DFT results

| Formula | Case | Method | Remark | Mean length of the N atom's bonds to the host (in the second atomic layer) [Å] | Mean length of the N atom's bonds to the host (in the fourth atomic layer) [Å] |
|---|---|---|---|---|---|
| 4H-SiC(000-1):H surface | neutral N atom on Si's site, calculated in a cell of 0.98 square nanometers | r2SCAN+rVV10 | includes a rearrangement of the surface; the dopant has lost some of that site's bonds | 1.53 | 1.58 |